harmonic transition-state theory on rev-vdW-DF2 run on SiH4(a) → SiH3(a) + H(a) on Si-terminated CoSi2(111) predosed to a coverage of 5.4 Co atoms/nm², 1.12 nm² cell (remark: this method missed its lab check on clean surfaces' barriers; no saddle was found on the path) finished: log10 of the backward rate constant in site⁻¹ s⁻¹ at 300 °C and unit coverages = 5.2, log10 of the reactive uptake coefficient per gas-surface collision at T = 300 °C = 0.0
harmonic transition-state theory on rev-vdW-DF2 run on cleavage reaction H2O2(a) → 2 OH(a) on the CH2CHCH2-covered Mo(110) facet (2.7 CH2CHCH2 per square nanometre), 1.12 nm² cell (remark: this method missed its lab check on clean surfaces' barriers; no saddle, as the path falls straight to the products; may be too fast, as any rise to the separated fragments isn't counted; a reactant or product has no intact minimum) finished: log10 of the backward rate constant in site⁻¹ s⁻¹ at 300 °C and unit coverages = -30.4
harmonic transition-state theory on rev-vdW-DF2 run on reaction H2* → 2 H* on Al-terminated θ-CuAl2(001) precovered with 21.9 H per nm², 1.46 nm² cell (remark: this method missed its lab check on clean surfaces' barriers; the surface itself rearranges; the layer rearranges into a higher form than its reference, and a lower one may exist) finished: log10 of the backward rate constant in site⁻¹ s⁻¹ at 300 °C and unit coverages = 6.4, log10(reaction probability per collision from the gas) at 300 °C, site blocking by the layer ignored = -13.7
harmonic transition-state theory on r2SCAN+rVV10//rev-vdW-DF2 run on SiHI3* dissociation to SiI3* and H* on NiSi(010) with mixed Ni/Si termination (indexed with b < a < c) (remark: the same calculation in rev-vdW-DF2 missed its lab check on barriers; an adsorbate has partly split; no saddle was found on the path; a reactant or product has no intact minimum) finished: log10 of the backward rate constant in site⁻¹ s⁻¹ at 300 °C and unit coverages = 9.7
harmonic transition-state theory on r2SCAN+rVV10//rev-vdW-DF2 run on step Si2H6* + Cl* → SiH3SiH2* + HCl* on Ru(0001) with a preadsorbed Cl coverage of 5.9 nm⁻², 1.02 nm² cell (remark: the same calculation in rev-vdW-DF2 missed its lab check on clean surfaces' barriers; an adsorbate has partly split; the barrier may be too high, as the path starts above the reactants' lowest state; a lower path, on which other bonds change too, may exist; the barrier may be too low, as DFT didn't follow the whole path) finished: log10 of the backward rate constant in site⁻¹ s⁻¹ at 300 °C and unit coverages = -1.4
harmonic transition-state theory on RPBE//rev-vdW-DF2 run on the reaction SiH2Cl2* → SiH2Cl* + Cl* on Si-terminated PtSi(011) (axes b < a < c) precovered with 6.3 Cl per nm², 1.58 nm² cell (remark: the layer rearranges into a higher form than its reference, and a lower one may exist; the surface itself rearranges; the barrier may be too high, as the path starts above the reactants' lowest state) finished: log10 of the backward rate constant in site⁻¹ s⁻¹ at 300 °C and unit coverages = -1.1
harmonic transition-state theory on rev-vdW-DF2 run on reaction Al(CH3CH(CH2)CH3)(EtCp)* → Al(EtCp)* + CH3CH(CH2)CH3* on Al-terminated Ni2Al3(10-11) (remark: this method missed its lab check on barriers) finished: log10 of the backward rate constant in site⁻¹ s⁻¹ at 300 °C and unit coverages = 3.9
harmonic transition-state theory on RPBE//rev-vdW-DF2 run on SiH3CH3* → CH3* + SiH3* step on Si-terminated tetragonal-phase MoSi2(112) at an O pre-coverage of 12.1 nm⁻², 1.24 nm² cell (remark: the surface itself rearranges; the layer rearranges into a higher form than its reference, and a lower one may exist; the layer has a lower arrangement that the search missed; may include a further rebuilding of the surface; only an estimate, as no saddle converged) finished: log10 of the backward rate constant in site⁻¹ s⁻¹ at 300 °C and unit coverages = -5.6
harmonic transition-state theory on rev-vdW-DF2 run on surface reaction COH* → OH* + C* on HfSi(210) terminated by silicon (axes b < c < a) (remark: this method missed its lab check on barriers; the surface itself rearranges) finished: log10 of the backward rate constant in site⁻¹ s⁻¹ at 300 °C and unit coverages = -2.7
harmonic transition-state theory on rev-vdW-DF2 run on reaction AlH(EtCp)* → Al(EtCp)* + H* on Al/Ru-terminated RuAl(110) (remark: this method missed its lab check on barriers; no saddle, as the path falls straight to the products) finished: log10 of the backward rate constant in site⁻¹ s⁻¹ at 300 °C and unit coverages = 12.3
harmonic transition-state theory on RPBE//rev-vdW-DF2 run on the reaction cyclo[CH2CH2CH2CH2CH2CH2]* → cyclo[CH2CH2CH2CH2CH2CH]* + H* on Si/Ti-terminated Ti5Si3(0001) (remark: the program warned about an electronic state) finished: log10 of the backward rate constant in site⁻¹ s⁻¹ at 300 °C and unit coverages = -4.1, log10 of the reactive uptake coefficient per gas-surface collision at T = 300 °C = -12.2
harmonic transition-state theory on r2SCAN+rVV10//rev-vdW-DF2 run on *Mo(C6H6)2(NH3) → *Mo(C6H6)(NH3) + *C6H6 on β-Mo2N(001) (Mo/N-terminated) (remark: the same calculation in rev-vdW-DF2 missed its lab check on barriers; an adsorbate's ring lies on the surface, and has nearly left its metal; close to its periodic image, so may depend on the cell's size) finished: log10 of the backward rate constant in site⁻¹ s⁻¹ at 300 °C and unit coverages = 2.9
harmonic transition-state theory on RPBE//rev-vdW-DF2 run on SiCl3OH* → SiCl3* + OH* step on Si-terminated tetragonal-phase WSi2(112) at an O pre-coverage of 12.9 nm⁻², 1.24 nm² cell (remark: the surface itself rearranges; the layer rearranges into a higher form than its reference, and a lower one may exist; may include a further rebuilding of the surface; only an estimate, as no saddle converged) finished: log10 of the backward rate constant in site⁻¹ s⁻¹ at 300 °C and unit coverages = -1.8
harmonic transition-state theory on RPBE//rev-vdW-DF2 run on conversion of the ring species cyclo[CH2CH2CH2CH2CH2CH2]* to cyclo[CH2CH2CH2CH2CH2CH]* with release of H* onto Pt(111) finished: log10 of the backward rate constant in site⁻¹ s⁻¹ at 300 °C and unit coverages = 7.4, log10 of the reactive uptake coefficient per gas-surface collision at T = 300 °C = -12.9
harmonic transition-state theory on optB88-vdW//rev-vdW-DF2 run on reaction SiH3CH3* → CH3* + SiH3* on Si-terminated IrSi(011) (axes b < a < c) precovered with 4.4 PF3 per nm², 1.57 nm² cell (remark: the same calculation in rev-vdW-DF2 missed its lab check on clean surfaces' barriers; an adsorbed state may be short-lived) finished: log10 of the backward rate constant in site⁻¹ s⁻¹ at 300 °C and unit coverages = -6.6
harmonic transition-state theory on rev-vdW-DF2 run on reaction Si2H6* + Cl* → SiH3SiH2* + HCl* on Ni-terminated δ-Ni2Si(100) (axes b < a < c) precovered with 5.7 Cl per nm², 1.05 nm² cell (remark: this method missed its lab check on clean surfaces' barriers; an adsorbed state may be short-lived; the layer rearranges into a higher form than its reference, and a lower one may exist; an adsorbate has partly split) finished: log10 of the backward rate constant in site⁻¹ s⁻¹ at 300 °C and unit coverages = 1.2